Simulation summary

Cu4Pt5Mo(101) surface [P4/mmm] (8.2 Å film) was studied in r2SCAN, where its surface energy equals 2.13 J/m2. A (110)-cut slab of CuAgScY (about 10 Å thick) was studied in LDA, where its theoretical band gap equals 0.00 eV. Within r2SCAN, Cd substituting for Ag in KAgC2 [P4/mmm] (1 in 8) is found to have a lattice constant a of 4.236 Å, a lattice constant c of 5.292 Å, a mean distance from the doped site to its 2 nearest neighbours of 2.031 Å and a change in volume per atom of -0.840 %. Within LDA, the (110) surface of LaCu2SnSb [P4/nmm] (8.8 Å film) is found to have a density of states within about 0.2 eV of the Fermi level of 0.418 states/eV per atom.